monoclinic AgI₃Pb in C2/m / r2SCAN+rVV10 / magnetization M 0.00 Bohr magnetons per atom
hexagonal HfTi₂ in P6/mmm / r2SCAN / rigidity modulus 70 GPa / Young modulus 176 GPa
SrCuO3 in Pm-3m / r2SCAN / theoretical density 5.88 g/cm^3 / energy above the convex hull of competing phases 129 meV/atom / cohesive energy of the solid 4.37 eV/atom / Fermi-level density of states 0.51 per eV per atom
orthorhombic Br₃FeTl in Imma / r2SCAN+U+rVV10 / max. atomic moment 3.59 μB / magnetic polarization J 0.00 T / min(E_non-FM) − EFM -60 meV per magnetic atom
Sr2ZrSnO6 in P21/c / r2SCAN / theoretical density 5.89 g/cm^3 / energy above the convex hull of competing phases -15 meV/atom / cohesive energy of the solid 6.01 eV/atom
rhombohedral Fe₂O₆TcZn in R3̄ / r2SCAN / magnetization M 0.00 Bohr magnetons per atom
Y2Ni2Al in Immm / r2SCAN / theoretical density 5.73 g/cm^3 / energy above the convex hull of competing phases -16 meV/atom / cohesive energy of the solid 4.75 eV/atom / Fermi-level density of states 0.58 per eV per atom
defect chalcopyrite Al₂HgS₄, start: r²SCAN / G₀W₀@r2SCAN / lowest direct Eg^QP (G0W0 from r2SCAN) 3.80 eV / minimum direct gap minus fundamental gap from G0W0 on top of r2SCAN 0.06 eV